DFT results

CH$_{2}$CHCHO* dissociation to CH$_{2}$CHCO* + H* at the (0001) surface of ruthenium / rev-vdW-DF2 / C-H distance in the transition state (breaking bond): 1.51 Å / magnitude of the transition state's imaginary frequency (rigid slab): 698 cm-1 / net Bader charge on the adsorbate in the transition state: -0.76 e / zero-point correction to the forward barrier: -0.14 eV
bare NiSi(010), in the setting Pnma, whose b is the shortest axis, surface Si atom (bonded to 4 Ni and Si, and to F of the adsorbate; 0.1 Å above the adsorbate-free surface's top heavy atom) beside adsorbed atomic F, coverage 0.89 per nm² / r2SCAN+rVV10 (remark: the thin slab distorts; the surface is metastable, as it has a lower form) / shortest bond length Si-Ni: 2.26 Å / longest bond length Si-Ni: 2.44 Å / bond length Si-Si: 2.48 Å / bond length Si-F (to the adsorbate): 1.61 Å